1. 1T-platinum disulphide (space group P-3m1, trigonal), nanosheet, 4 ML: DFT (PBE) valence band maximum below the vacuum level 5.42 eV
2. InSc2Y9N12 (space group C2/m, monoclinic), neutral Sc-on-Y antisite defect (ScY) (site 3 of 4), 24-atom simulation cell, with respect to the elemental phases: PET-MAD-S 1.6+D3(BJ) (machine-learned potential) defect formation enthalpy ΔH_f -0.10 eV
3. ordered Al0.25In0.75Se (space group P1, triclinic), nanosheet, 2 ML: rVV10 calculated E_gap 1.29 eV
4. ordered Hf0.5Zr0.5N (11-20) surface (space group P-6m2, hexagonal), film thickness 6.3 Å: WC (remark: doubtful: it includes the strain energy of another functional's geometry) γ_surf 2.85 J/m2
5. BaSO3 (barium sulphite) (space group P2_1/m, monoclinic): DFT (PBEsol) ΔH_f -2.32 eV per atom [experimental value: formation enthalpy = -281.9 kcal/mol (298 K)]
6. α-Zr (space group P63/mmc), (10-10) surface, 11.0 Å film: PET-OMAD-S (machine-learned potential) γ_surf 1.70 J/m2 [experimental value: Zr (α (hcp), P63/mmc): mean surface energy = 1.9 J/m²]
7. Al2Se2ClBr (space group Pmm2, orthorhombic), substitutional Te impurity at the Br site (TeBr), ε_biaxial = -1.2%, strain plane (001) in the ordered-cell basis, doping level 1/4: PBE+D3(BJ) cell parameter a 3.487 Å, lattice parameter b 5.110 Å, lattice parameter c 7.634 Å, mean distance between the dopant and its 2 nearest neighbours 2.620 Å, relative change in mean atomic volume 1.815 %
8. AlGaIn2N4 (space group Pm, monoclinic), neutral Ga-on-Al antisite defect (GaAl), 32-atom simulation cell, with respect to the elemental phases: DFT (PBE) defect formation enthalpy ΔH_f 1.70 eV
9. A15 Mo3Ge, neutral vacancy on the Mo sublattice (VMo), supercell size: 32 atoms: DFT-LDA mean outward relaxation of the nearest neighbours around the defect -0.041 Å, maximum host-atom displacement Δr_max 0.112 Å
10. Ti2HfN3 (110) surface (space group I4/mmm, tetragonal), film thickness 8.7 Å: DFT (PBEsol) density of states N(E) averaged over approximately E_F ± 0.2 eV 0.463 states/eV per atom
11. Si2CGe (11-20) surface (space group R3m, rhombohedral), film thickness 3.4 Å: DFT (PBE) mean nearest-neighbour distance 1.944 Å, geometric slab thickness excluding atomic radii 2.959 Å, shortest interatomic distance 1.783 Å
12. Zr2InN (space group P63/mmc), Zn substituting for In, 1 in 8: DFT (PBEsol) density of states N(E) averaged over approximately E_F ± 0.4 eV 0.389 states/eV per atom
13. rhombohedral cadmium metastannate (11-20) surface, film thickness 5.5 Å: revPBE (remark: doubtful: it includes the strain energy of another functional's geometry) γ_surf 0.84 J/m2
14. CuAgBaO2 (space group C2/c, monoclinic): AM05 m_e* 1.14 mₑ
15. ferroelectric lithium metaniobate (11-20) surface, film thickness 5.2 Å: DFT (PBE) mean nearest-neighbour distance 1.879 Å, geometric slab thickness excluding atomic radii 4.434 Å, shortest interatomic distance 1.775 Å
16. Ga3InTe2Se2 (space group P3m1, trigonal): HSE06@PBE calculated maximum gap around the Fermi energy 0.738 eV, calculated occupied-unoccupied gap 0.738 eV